{"compound": "Ti5TaC5", "space_group": "P-1", "system": "neutral C vacancy (site 2 of 3), 33-atom cell, from the pure elements", "method": "hybrid DFT (HSE06)", "remark": "doubtful: it includes the strain energy of another functional's geometry", "E_form [eV]": 2.38}
{"compound": "Ti₅Cu₂Al₃", "space_group": "P1̄, triclinic", "system": "neutral Cu-on-Ti antisite (next to 8 Al and 4 Ti), vs. pure elements, 30 atoms/cell", "method": "DFT (PBEsol)", "E_form [eV]": 0.72}
{"compound": "HfZr₂Ti₂N₅", "space_group": "Immm, orthorhombic", "system": "neutral Zr monovacancy, vs. pure elements, 50 atoms/cell", "method": "DFT (r2SCAN)", "E_form [eV]": 2.63}
{"compound": "BaIrAlO₆", "space_group": "P312, trigonal", "system": "neutral Ba self-interstitial, vs. pure elements, 54 atoms/cell", "method": "r2SCAN+D3(BJ)", "E_form [eV]": -5.41}